When polar orthorhombic (Pca21) ZrO2 with Sm on 12.5% of the cation sites and compensating vacancies on 3.12% of the O sites (stress-free, one quasi-random Zr28Sm4O62 cell) is calculated with GGA-PBEsol (remark: not checked against measurements; a more distorted form of the stress-free polar phase is lower), the Hill-averaged bulk modulus is 199 GPa and the shear modulus (Voigt–Reuss–Hill average) is 83 GPa. We ran r²SCAN+rVV10 on polar orthorhombic HfO2 (space group 29) with cation-site Sb at 18.8% and compensating O vacancies on 4.69% of the O sublattice (fully relaxed, single Hf26Sb6O61 SQS) (remark: not checked against measurements) and found that its Hill-averaged bulk modulus is 159 GPa and its shear modulus (Voigt–Reuss–Hill average) is 84 GPa. When La,Mo-codoped polar orthorhombic HfO2 (Pca2₁) with 6.25% La and 3.12% Mo on the cation sites (fully relaxed, single Hf29La2MoO64 SQS) is calculated with GGA-PBEsol (remark: not checked against measurements), the Hill-averaged bulk modulus is 198 GPa and the shear modulus (Voigt–Reuss–Hill average) is 100 GPa. We ran r²SCAN+rVV10 on monoclinic (P21/c) Hf0.5Zr0.5O2 with In on 12.5% of the cation sites and Ta on 12.5% of the cation sites (stress-free, one quasi-random Hf12Zr12In4Ta4O64 cell) (remark: not checked against measurements) and found that its Hill-averaged bulk modulus is 166 GPa and its shear modulus (Voigt–Reuss–Hill average) is 91 GPa. When P42/nmc-phase Hf0.5Zr0.5O2 with 6.25% W cation substitution compensated by vacancies on 3.12% of the cation sites (fully relaxed, single Zr15Hf14W2O64 SQS) is calculated with r²SCAN+rVV10 (remark: not checked against measurements; the tetragonal cell is distorted, and is tetragonal only on average), the Hill-averaged bulk modulus is 175 GPa and the shear modulus (Voigt–Reuss–Hill average) is 53 GPa. When polar o-phase ZrO2 (Pca2_1) doped with Ca on 3.12% of cation sites, with 1.56% of the O sites vacant for charge compensation and a further 1.56% vacant uncompensated (fully relaxed, single Zr31CaO62 SQS) is calculated with r²SCAN+rVV10 (remark: not checked against measurements), the Hill-averaged bulk modulus is 205 GPa and the shear modulus (Voigt–Reuss–Hill average) is 99 GPa. When Ga-P co-doped m-HfO2 (P21/c), 9.38 cat% Ga and 9.38 cat% P (fully relaxed, single Hf26Ga3P3O64 SQS) is calculated with r²SCAN+rVV10 (remark: not checked against measurements), the Hill-averaged bulk modulus is 187 GPa and the shear modulus (Voigt–Reuss–Hill average) is 82 GPa. We ran r²SCAN+rVV10 on Dy-doped tetragonal (P42/nmc) Hf0.5Zr0.5O2 with Dy on 6.25% of cation sites and compensating vacancies on 1.56% of O sites (fully relaxed, single Hf15Zr15Dy2O63 SQS) (remark: not checked against measurements) and found that its Hill-averaged bulk modulus is 199 GPa and its shear modulus (Voigt–Reuss–Hill average) is 71 GPa. When La-doped tetragonal (P42/nmc) Hf0.5Zr0.5O2 with La on 6.25% of cation sites and compensating vacancies on 1.56% of O sites (fully relaxed, single Hf15Zr15La2O63 SQS) is calculated with r²SCAN+rVV10 (remark: not checked against measurements; the tetragonal cell is distorted, and is tetragonal only on average; the atoms moved further after the cell was relaxed, which leaves some stress), the Hill-averaged bulk modulus is 192 GPa and the shear modulus (Voigt–Reuss–Hill average) is 57 GPa. When polar orthorhombic ZrO2 containing Si on 3.12% of cation sites and uncompensated V_O on 3.12% of O sites (fully relaxed, single Zr31SiO62 SQS) is calculated with DFT-LDA (remark: not checked against measurements), the Hill-averaged bulk modulus is 214 GPa and the shear modulus (Voigt–Reuss–Hill average) is 101 GPa. We ran r²SCAN+rVV10 on P42/nmc-phase HfO2 with 12.5% Mo cation substitution compensated by vacancies on 6.25% of the cation sites (fully relaxed, single Hf26Mo4O64 SQS) (remark: not checked against measurements; the tetragonal cell is distorted, and is tetragonal only on average) and found that its Hill-averaged bulk modulus is 164 GPa and its shear modulus (Voigt–Reuss–Hill average) is 59 GPa. We ran GGA-PBEsol on La,Ce-codoped polar orthorhombic (Pca2_1) Hf0.5Zr0.5O2 with La on 12.5% and Ce on 6.25% of the cation sites and compensating vacancies on 3.12% of the O sites (fully relaxed, single Hf13Zr13La4Ce2O62 SQS) (remark: not checked against measurements; the polar phase is strongly distorted) and found that its Hill-averaged bulk modulus is 198 GPa and its shear modulus (Voigt–Reuss–Hill average) is 84 GPa. When polar orthorhombic (space group No. 29, Pca2_1) ZrO2 containing Nb on 12.5% of cation sites and compensating cation-site vacancies on 3.12% of cation sites (fully relaxed, single Zr27Nb4O64 SQS) is calculated with DFT-LDA (remark: not checked against measurements), the Hill-averaged bulk modulus is 203 GPa and the shear modulus (Voigt–Reuss–Hill average) is 101 GPa. When Sc,W-codoped polar orthorhombic Hf0.5Zr0.5O2 (Pca2₁) with 6.25% Sc and 3.12% W on the cation sites (fully relaxed, single Zr15Hf14Sc2WO64 SQS) is calculated with GGA-PBEsol (remark: not checked against measurements), the Hill-averaged bulk modulus is 204 GPa and the shear modulus (Voigt–Reuss–Hill average) is 105 GPa. We ran r²SCAN+rVV10 on Al,Ce-codoped m-Hf0.5Zr0.5O2 (P21/c), 12.5% Al and 6.25% Ce per cation site, compensating V_O on 3.12% of O sites (fully relaxed, single Hf13Zr13Al4Ce2O62 SQS) (remark: not checked against measurements) and found that its Hill-averaged bulk modulus is 187 GPa and its shear modulus (Voigt–Reuss–Hill average) is 86 GPa. When polar orthorhombic (Pca21) HfO2 with Mg on 6.25% of the cation sites and Ta on 12.5% of the cation sites (stress-free, one quasi-random Hf26Ta4Mg2O64 cell) is calculated with GGA-PBEsol (remark: not checked against measurements), the Hill-averaged bulk modulus is 204 GPa and the shear modulus (Voigt–Reuss–Hill average) is 106 GPa. When polar orthorhombic HfO2 (space group 29) with cation-site Cr at 12.5% and compensating O vacancies on 3.12% of the O sublattice (fully relaxed, single Hf28Cr4O62 SQS) is calculated with GGA-PBEsol (remark: not checked against measurements), the Hill-averaged bulk modulus is 209 GPa and the shear modulus (Voigt–Reuss–Hill average) is 94 GPa. We ran HSE06 hybrid DFT on La,Ti-codoped polar orthorhombic (Pca2_1) ZrO2 with La on 6.25% and Ti on 3.12% of the cation sites and compensating vacancies on 1.56% of the O sites (fully relaxed, single Zr29La2TiO63 SQS) (remark: not checked against measurements) and found that its Hill-averaged bulk modulus is 173 GPa and its shear modulus (Voigt–Reuss–Hill average) is 89 GPa. We ran r²SCAN+rVV10 on monoclinic Hf0.5Zr0.5O2, space group P21/c, doped with lead (9.38% of cation sites) and containing 4.69% compensating oxygen vacancies (fully relaxed, single Zr15Hf14Pb3O61 SQS) (remark: not checked against measurements) and found that its Hill-averaged bulk modulus is 163 GPa and its shear modulus (Voigt–Reuss–Hill average) is 69 GPa. When polar orthorhombic (Pca21) ZrO2 with Ga on 6.25% of the cation sites and F on 3.12% of the anion sites (fully relaxed, single Zr30Ga2O62F2 SQS) is calculated with r2SCAN meta-GGA (remark: not checked against measurements), the Hill-averaged bulk modulus is 188 GPa and the shear modulus (Voigt–Reuss–Hill average) is 94 GPa. We ran r²SCAN+rVV10 on polar orthorhombic (Pca21) HfO2 with Y on 6.25% of the cation sites, Sc on 6.25% of the cation sites and compensating vacancies on 3.12% of the O sites (stress-free, one quasi-random Hf28Y2Sc2O62 cell) (remark: not checked against measurements) and found that its Hill-averaged bulk modulus is 218 GPa and its shear modulus (Voigt–Reuss–Hill average) is 103 GPa. When P42/nmc ZrO2 containing 12.5 cation% Gd, 6.25 cation% Ge and compensating vacancies on 3.12% of O sites (fully relaxed, single Zr26Gd4Ge2O62 SQS) is calculated with r²SCAN+rVV10 (remark: not checked against measurements; the tetragonal cell is distorted, and is tetragonal only on average), the Hill-averaged bulk modulus is 198 GPa and the shear modulus (Voigt–Reuss–Hill average) is 64 GPa. We ran DFT-LDA on polar orthorhombic (Pca21) ZrO2 with Y on 6.25% of the cation sites and F on 3.12% of the anion sites (fully relaxed, single Zr30Y2O62F2 SQS) (remark: not checked against measurements) and found that its Hill-averaged bulk modulus is 220 GPa and its shear modulus (Voigt–Reuss–Hill average) is 106 GPa. When polar orthorhombic (Pca21) Hf0.5Zr0.5O2 (fully relaxed, single Hf16Zr16O64 SQS) is calculated with GGA-PBEsol (remark: not checked against measurements), the Hill-averaged bulk modulus is 215 GPa and the shear modulus (Voigt–Reuss–Hill average) is 109 GPa.